Calculated properties

## SrPbHf2O6 [Fm-3m]
GGA-PBE results
remark: doubtful
hole eff. mass (directional harmonic avg.): 1.411 m₀

## SrCrO4 [I41/amd]
RPBE results
remark: doubtful
hole eff. mass (directional harmonic avg.): 5.958 m₀

## K5AgS3 [P-62m]
r2SCAN+rVV10 results
remark: doubtful
hole eff. mass (directional harmonic avg.): 3.997 m₀

## CdZnSc4O8 [F-43m], at p = 20 GPa
r²SCAN results
hole eff. mass (directional harmonic avg.): 0.972 m₀